At the hybrid DFT (HSE06) level, an In atom occupying an Al lattice site (site 2 of 2) in AlGa<sub>2</sub>As<sub>3</sub> (R3, #146) (1 out of 4) shows a calculated max. energy gap near E<sub>F</sub> of 1.367 eV and a calculated ε(lowest unoccupied) − ε(highest occupied) of 1.367 eV.

In the lab, Mg0.5Zn0.5O (alloy) shows a band gap of 4.5 eV (film, metastable solid solution). According to DD-RSH-CAM, a neutral Zn vacancy defect (site 1 of 2) in ZnMgO<sub>2</sub> (P-42<sub>1</sub>m, #113) (32-atom host supercell) (remark: doubtful) has a calculated max. energy gap near E<sub>F</sub> of 2.750 eV.

At the hybrid DFT (HSE06) level, a neutral Li interstitial in FeTlF<sub>6</sub> (R-3, #148) (32-atom host supercell) shows a calculated max. energy gap near E<sub>F</sub> of 3.659 eV, a calculated ε(lowest unoccupied) − ε(highest occupied) of 0.000 eV, a total magnetization of the cell of 19 μ_B and a highest spin moment of any atom of 4.285 μ_B.

At the DD-RSH-CAM level, a neutral S vacancy in MgZnSSe (P63mc) (32-atom cell) shows a calculated max. energy gap near E<sub>F</sub> of 3.076 eV and a calculated ε(lowest unoccupied) − ε(highest occupied) of 3.076 eV.

At the DFT (r2SCAN) level, a Sb atom occupying a S lattice site (site 1 of 2) in Ca<sub>5</sub>SrS<sub>6</sub> (C2/m, #12) (1 out of 18) shows a calculated max. energy gap near E<sub>F</sub> of 1.331 eV and a calculated ε(lowest unoccupied) − ε(highest occupied) of 0.198 eV.

According to DFT-PBEsol, ScGaN2 (R-3m) has a calculated max. energy gap near E<sub>F</sub> of 1.351 eV and a calculated ε(lowest unoccupied) − ε(highest occupied) of 1.351 eV.

According to hybrid DFT (HSE06), Si2CN4 (Aea2) has a calculated max. energy gap near E<sub>F</sub> of 5.792 eV and a calculated ε(lowest unoccupied) − ε(highest occupied) of 5.792 eV.

At the DFT-PBEsol level, a neutral Zn vacancy defect (next to 4 S) in Zn<sub>2</sub>Cd<sub>2</sub>S<sub>3</sub>Se (P2, #3) (32-atom host supercell) shows a calculated max. energy gap near E<sub>F</sub> of 1.332 eV and a calculated ε(lowest unoccupied) − ε(highest occupied) of 0.000 eV.

According to DFT (r2SCAN), a Ga atom occupying a Mn lattice site in SnMnTl<sub>2</sub>Cl<sub>6</sub> (R-3, #148) (1 out of 4) (remark: not the ground state; doubtful: the moment doesn't fit the electron count, so bands are partly filled on this k-mesh) has a calculated max. energy gap near E<sub>F</sub> of 0.352 eV and a calculated ε(lowest unoccupied) − ε(highest occupied) of 0.000 eV.

According to DFT (LDA), InAlSb2 (R3m) has a calculated max. energy gap near E<sub>F</sub> of 0.254 eV and a calculated ε(lowest unoccupied) − ε(highest occupied) of 0.254 eV.

According to hybrid DFT (HSE06), a Sr atom occupying a Cs lattice site in Cd<sub>2</sub>CaCs<sub>2</sub>Te<sub>4</sub> (P-1, #2) (1 out of 8) has a calculated max. energy gap near E<sub>F</sub> of 2.054 eV and a calculated ε(lowest unoccupied) − ε(highest occupied) of 0.000 eV.

According to rVV10, a Cd atom occupying a Ga lattice site (site 2 of 4) in Ga<sub>4</sub>Se<sub>3</sub>S (P-6m2, #187) (3.12% Cd-doped) has a calculated max. energy gap near E<sub>F</sub> of 0.377 eV and a calculated ε(lowest unoccupied) − ε(highest occupied) of 0.000 eV.